Simulation summary

Formula  System  Functional  Minimum bond length from adsorbed-species nitrogen to surface molybdenum [Å]  Length of the N–H bond in the adsorbed state [Å]  d(N–N) in the adsorbate [Å]
N2H4 adsorbed on ethylbenzene-precovered Mo(110) (1.1 PhEt/nm²)  1.75 nm² cell, PhEt: ethylbenzene  rev-vdW-DF2  2.28  1.03  1.47